r²SCAN gives Gd2WO6 (P2/c) a distance to the next valence band of its spin of 0.02 eV.
r2SCAN+U predicts that tetragonal CoMg30YO32 (P4/mmm) has a distance to the next valence band of its spin of 0.00 eV and a distance to the valence top of the other spin of 0.83 eV.
r2SCAN+rVV10 predicts that rhombohedral UHo3Tl3S8 (R-3m) has a distance to the next valence band of its spin of 0.03 eV.
r²SCAN predicts that tetragonal FeCu2GeS4 (I-42m) has a distance to the next valence band of its spin of 0.02 eV.